At the HSE12s level, Rh5Pt (P-62m) (in the unit cell of Pd5Pt) shows a calculated energy gap of 0.00 eV.
According to HSE12s, Pb2FeTaO6 (Pmm2) (-1% uniaxial strain along [001]) (remark: not the ground state) has a calculated energy gap of 2.94 eV.
At the MS-PBEl level, TiCo7 (P-6m2) (remark: doubtful) shows a calculated energy gap of 0.00 eV.
According to r2SCAN, Sc3Pd2Hg (P4/mmm) (in the unit cell of Sc3Cu2Hg) has a calculated energy gap of 0.00 eV.
At the PBEsol level, Sc6As3Sb2Bi (C2/m) shows a calculated energy gap of 0.00 eV.
According to HSE06, La2TbAg (P4/mmm) has a calculated energy gap of 0.00 eV.
According to WC, BaAg2SnSe3Te (P1) (-3% (001) biaxial strain) (remark: doubtful: the gap is so narrow that the bands may be crossed or inverted) has a calculated energy gap of 0.10 eV.
At the r2SCAN level, Ag2Mn2TiSe6 (P-31m) shows a calculated energy gap of 0.00 eV.
At the HSE06 level, Ni8Zn (I4/mmm) (-2% [110] uniaxial strain) shows a calculated energy gap of 0.00 eV.
According to MN12-SX, Cs2AgCuBr6 (I4/mmm) (+2% (001) biaxial strain) has a calculated energy gap of 0.55 eV.
At the M06 level, titanite-type CaSi2O5 (C2/c) shows a calculated energy gap of 7.83 eV.
At the PBEsol+SOC level, TaRhCoPt (Pmmm) (+1% uniaxial strain along [001]) shows a calculated energy gap of 0.00 eV.